compound	symmetry	case	functional	net magnetic moment μ [μB/atom]
Mg2YRu2	I4/mmm	-	DFT-LDA	0.01
WNi3	Pm-3m	-	DFT (PBEsol)	0.39
Ir2Ni	P-3m1	+1% axial strain in the [11-20] direction	HISS	0.36
WFe2Ni	P4/mmm	-	DFT (PBEsol)	0.40